At the r2SCAN+rVV10 with HSE06 band edges level, the BaNb₇O₉(001) (P4/mmm)/RuAs₂(101) (Pnnm) interface (remark: this method failed a lab check: a barrier's change between two metals on one substrate) shows an electron barrier of 0.33 eV and a hole barrier of 0.67 eV.
According to r2SCAN+rVV10 with HSE06 band edges, a Co(101̄0) contact to monolayer PtTe₂ (remark: this method failed a lab check: a barrier's change between two contacts, against spectra) has an electron barrier of 0.928 eV and a hole barrier of -0.277 eV.
According to r2SCAN with hybrid band edges, a Ge channel with an a-Hf₀.₇Ta₀.₃O₂.₁₅ dielectric (remark: a learned potential made the glass; this method failed its lab check) has an electron barrier of 2.142 eV and a hole barrier of 2.997 eV.
At the r2SCAN with HSE06 band edges level, Hf5Si3 on InGaP2(110) (remark: this method failed its lab check) shows an electron barrier of 0.90 eV and a hole barrier of 0.83 eV.
At the r2SCAN with HSE06 band edges level, ScNi on O-terminated diamond(110) (remark: this method failed its lab check) shows an electron barrier of 4.44 eV and a hole barrier of 0.86 eV.
According to r2SCAN with HSE06 band edges, Os on ZnO(0001̄) (remark: this method failed its lab check) has an electron barrier of -0.38 eV and a hole barrier of 2.88 eV.
At the r2SCAN with HSE06 band edges level, VPt₂ on AlGaN₂(101̄0) (remark: this method failed its lab check) shows an electron barrier of 1.87 eV and a hole barrier of 2.32 eV.
According to r2SCAN with HSE06 band edges, W5Si3 on c-BN(001) (remark: this method failed its lab check) has an electron barrier of 2.93 eV and a hole barrier of 2.86 eV.
At the r2SCAN with HSE06 band edges level, V3Si on Cd2SeTe(110) (remark: this method failed a lab check: a barrier's change between two contacts on one III–V crystal; this method failed a lab check: a barrier's change between two nitrides or other such compounds on Si or Ge) shows an electron barrier of -0.35 eV and a hole barrier of 1.45 eV.
At the r2SCAN with HSE06 band edges level, Pt3Sn on β-Ga2O3(100) (remark: this method failed its lab check) shows an electron barrier of 0.82 eV and a hole barrier of 3.37 eV.
At the r2SCAN+rVV10 with HSE06 band edges level, P4/mmm Ba2Nb5O9(001) on P63/m Si3N4(10-10) (remark: this method failed a lab check: a barrier's change between two metals on one substrate) shows an electron barrier of 3.54 eV and a hole barrier of 2.25 eV.
At the r2SCAN+rVV10 with HSE06 band edges level, a Mo(110) contact to monolayer HfS₂ (remark: the sheet didn't stay whole; this method failed a lab check: a barrier's change between two contacts, against spectra) shows an electron barrier of 0.443 eV and a hole barrier of 1.61 eV.